Computed values

revTPSS run on PbGaAlS4 (P4/nbm) (remark: doubtful: it includes the strain energy of another functional's geometry) finished: enthalpy of formation = -0.84 eV/atom